Within PBEsol, LuZnAsO (space group P4/nmm, #129) is found to have a formation energy of -1.78 eV per atom.